Simulation summary

Al₄NAs₃ [Pmm2], constrained to the Ga₄NAs₃ lattice / GFN1-xTB (tight binding) (remark: without LO-TO splitting) / ω_max(Γ): 429 cm^-1
K₂ZnO₂ [I4/mmm] / r2SCAN+D3(BJ) / theoretical band gap Eg: 2.46 eV